{"formula": "Si", "sg": "R-3m, rhombohedral", "case": "under -2% of biaxial strain in the (111) plane", "xc": "PBEsol", "a [angstrom]": 3.766, "cell parameter along the c axis [angstrom]": 9.507}
{"formula": "Al4B4N4As3P", "sg": "P-6m2", "xc": "MACE-MPA-0+D3(BJ) (machine-learned potential)", "remark": "doubtful: it relaxed to a cell whose proportions differ from the given one's by over 8%", "formation enthalpy [eV/atom]": -0.29}
{"formula": "Hf1 S4 Zr1", "sg": "P2/m, monoclinic", "case": "2D sheet, 1 layer", "xc": "HSE06", "ionization energy [eV]": 6.94}
{"formula": "Ge1 O4 Si1", "sg": "Cmmm, orthorhombic", "case": "(100) facet, 12.3 Å film", "xc": "r²SCAN", "ionization energy [eV]": 8.42}